[PET-MAD (a learned potential)] Si hopping along Si⁰-Si²⁺-O at a Si(001)/SiO2 interface, model A (entry 8: Si-Si 2.39 Å, Si-O-Si 136°): E_f (relative to the atom in c-Si) = 3.25 eV, migration barrier = 0.759 eV